Computed values

SrPdPt$_{2}$Ga$_{2}$ (space group P$\bar{3}$m1)
functional: r²SCAN
states at the Fermi level: 0.38 per eV per atom

HfPdCu$_{4}$ (space group F$\bar{4}$3m)
functional: r²SCAN
states at the Fermi level: 0.37 per eV per atom

NiRh$_{14}$Ir (space group Amm2)
functional: r²SCAN
states at the Fermi level: 1.24 per eV per atom

Ti$_{3}$Ni$_{7}$P$_{4}$ (space group C2/m)
functional: r²SCAN
states at the Fermi level: 0.52 per eV per atom

Dy$_{2}$CuGe$_{6}$ (space group Amm2)
functional: r²SCAN
states at the Fermi level: 0.21 per eV per atom

Sc5Ga2Si (space group I4/mcm)
functional: r²SCAN
states at the Fermi level: 0.81 per eV per atom

V3W2Mo (space group Cmmm)
functional: r²SCAN
states at the Fermi level: 0.89 per eV per atom

Ta$_{3}$Zn$_{2}$N (space group P4$_{1}$32)
functional: r²SCAN
states at the Fermi level: 0.16 per eV per atom

CeNiRuGe$_{2}$ (space group P4/nmm)
functional: r²SCAN
states at the Fermi level: 0.62 per eV per atom

LaAgAl$_{6}$ (space group P4/mmm)
functional: r²SCAN
states at the Fermi level: 0.25 per eV per atom

Sr4Pt3Ge (space group Pmm2)
functional: r²SCAN
states at the Fermi level: 0.42 per eV per atom

FeCoB2 (space group Pmn21)
functional: r²SCAN
states at the Fermi level: 0.45 per eV per atom

ZnSc$_{6}$S$_{5}$ (space group C2/m)
functional: r²SCAN
states at the Fermi level: 0.35 per eV per atom

InGa$_{6}$Al (space group P4/mmm)
functional: r²SCAN
states at the Fermi level: 0.36 per eV per atom

LaCoIn$_{2}$ (space group Cmcm)
functional: r²SCAN
states at the Fermi level: 0.36 per eV per atom

Ba$_{2}$SnBi$_{3}$ (space group Pnma)
functional: r²SCAN+rVV10
states at the Fermi level: 0.32 per eV per atom

Fe$_{2}$Rh$_{3}$Si (space group Cmmm)
functional: r²SCAN
states at the Fermi level: 0.48 per eV per atom

La$_{10}$Sn$_{3}$Sb$_{3}$ (space group P$\bar{6}$2m)
functional: r²SCAN
states at the Fermi level: 0.63 per eV per atom

Ba$_{2}$CaGa$_{2}$ (space group R$\bar{3}$m)
functional: r²SCAN
states at the Fermi level: 0.46 per eV per atom

Pd$_{2}$InSi (space group P2$_{1}$/c)
functional: r²SCAN
states at the Fermi level: 0.23 per eV per atom

Ca$_{3}$MgAl (space group Pm$\bar{3}$m)
functional: r²SCAN
states at the Fermi level: 0.64 per eV per atom

Ca3GaN (space group Pm-3m)
functional: r²SCAN
states at the Fermi level: 0.61 per eV per atom

Y3Ni2Al9 (space group Immm)
functional: r²SCAN
states at the Fermi level: 0.37 per eV per atom

InTe$_{2}$Se (space group P2$_{1}$/m)
functional: r²SCAN+rVV10
states at the Fermi level: 0.18 per eV per atom